We ran RPBE//rev-vdW-DF2 on SiH3CH3* → CH3* + SiH3* on C54-TiSi2(111) (Si-terminated) with 1.7 C6H6/nm² preadsorbed (slab area 1.82 × 10⁻¹⁴ cm² per cell) (remark: not checked against measurements; an adsorbed state may be short-lived) and found that its energy of reaction with all species adsorbed separately is 0.10 eV.

When the reaction Ir(C2H4)2(Cp)* + O* → Ir(C2H4)2* + cyclo[CH(O)CHCHCHCH]* on Ir(100) is calculated with r²SCAN+rVV10//rev-vdW-DF2 (remark: this method puts whole depositions too far uphill; a bond is so stretched that an adsorbate may be little more than its pieces), the energy of reaction with all species adsorbed separately is -3.70 eV.